G0W0 from r²SCAN run on Ta2CN (P4/mmm) finished: G0W0 quasiparticle lifetime of electrons 2 eV above the Fermi level = 8.6 fs, electron IMFP at 2 eV (G0W0) = 5.6 nm, electron IMFP at 5 eV (G0W0) = 1.8 nm, hot-hole lifetime at 2 eV (G0W0) = 8.6 fs, G0W0 hole inelastic mean free path at 2 eV = 7.5 nm